Computed values

Li2Ba3V2O7Cl4 (space group C2/m); r²SCAN; static ε_r: 12.2
Cu2ZnSiS4 (space group Pmn21); r²SCAN; static ε_r: 8.8
K2FeP2S6 (space group P21/c); r²SCAN and HSE06; static ε_r: 8.8
Tm(OH)₂Cl (space group P2₁/m); r²SCAN and r²SCAN+rVV10; static ε_r: 9.3
NaCaIrH6 (space group F-43m); r²SCAN; static ε_r: 8.2
NdZnPO (space group R3̄m); r²SCAN; static ε_r: 17.9
AgZnCrF₆ (space group P3̄1c); r²SCAN+U and HSE06; static ε_r: 5.9
Ba₉Sc₂Si₆O₂₄ (space group R3̄); r²SCAN; static ε_r: 15.2